First-principles data

compound, system, functional, lowest zone-center optical phonon frequency (negative if imaginary) [1/cm]
SnSe2 (tin diselenide), isolated sheet, PET-OMat-S (machine-learned potential), 103.7